Simulation summary

Compound & Symmetry & expt. & Functional & CBM effective mass [mₑ] \\
\hline
LaSc$_{3}$Te$_{6}$ & #11 & - & r2SCAN+rVV10 & 0.86 \\
Ra2CaPoO6 & Fm-3m & - & r²SCAN & 0.48 \\
Ag$_{2}$CaO$_{4}$ & #88 & - & r²SCAN & 1.90 \\
MnOS$_{6}$Y$_{4}$ & #186 & - & r²SCAN & 2.30 \\
Ba$_{2}$IrO$_{6}$Ta & #225 & - & r²SCAN & 0.48 \\
Ca$_{2}$P$_{2}$Se$_{6}$ & #148 & - & r2SCAN+rVV10 & 0.91 \\
SrCu3Sn4O12 & Im-3 & - & r²SCAN & 5.50 \\
C$_{16}$H$_{17}$NO$_{4}$ & #4 & - & r2SCAN+rVV10 & 18.00 \\
CsLiPbSe$_{2}$ & #12 & - & r2SCAN+rVV10 & 0.48 \\
ZrOSe & P4/nmm & - & r²SCAN & 0.44 \\
olivine Cd$_{2}$GeO$_{4}$ & - & Cd2GeO4 (amorphous): electron mass = 0.33 m_e & r²SCAN & 0.27 \\
ordered Rb$_{0.5}$Na$_{0.5}$GaBr$_{4}$ & #148 & - & r2SCAN+rVV10 & 0.50 \\
HoPS$_{2}$Se$_{2}$ & #2 & - & r2SCAN+rVV10 & 0.93 \\
Br$_{4}$I$_{2}$K$_{2}$Ta & #2 & - & r2SCAN+rVV10 & 2.40 \\
K$_{2}$O$_{12}$P$_{3}$PrZr & #198 & - & r²SCAN & 9.10 \\
Mn$_{2}$NiO$_{6}$ & #12 & - & r2SCAN+U+rVV10 & 1.60 \\
BiClMnO$_{2}$ & #11 & - & r2SCAN+U+rVV10 & 0.81 \\
F$_{5}$KPd & #15 & - & r²SCAN & 2.60 \\
Cs2MoBr5Cl & Fmm2 & - & r2SCAN+U+rVV10 & 1.90 \\
Na$_{6}$O$_{9}$S$_{2}$ & #225 & - & r²SCAN & 0.51 \\
β-As$_{2}$Mg$_{3}$ & - & - & r²SCAN & 0.31 \\
Br$_{6}$CrNa$_{2}$Tl & #146 & - & r2SCAN+U+rVV10 & 1.70 \\
C$_{16}$H$_{14}$N$_{4}$NiO$_{6}$S$_{4}$ & #2 & - & r2SCAN+rVV10 & 3.70 \\
BiHg$_{2}$K$_{3}$O$_{6}$ & #12 & - & r²SCAN & 0.59 \\
LiNaPRb & #160 & - & r2SCAN+rVV10 & 0.19 \\
NiNpS$_{3}$Sr & #63 & - & r²SCAN & 0.69 \\
H$_{2}$O$_{5}$Sr$_{3}$V$_{2}$ & #71 & - & r²SCAN & 1.70 \\
B$_{2}$MgMn$_{2}$O$_{6}$ & #148 & - & r2SCAN+U & 0.51 \\
C$_{11}$H$_{15}$N$_{3}$O$_{2}$ & #15 & - & r2SCAN+rVV10 & 4.00 \\
AgAsNa$_{2}$O$_{4}$ & #31 & - & r²SCAN & 0.42 \\
AlF$_{6}$NaZn & #163 & - & r²SCAN & 0.60 \\
C$_{14}$H$_{13}$NO$_{2}$ & #2 & - & r2SCAN+rVV10 & 4.10 \\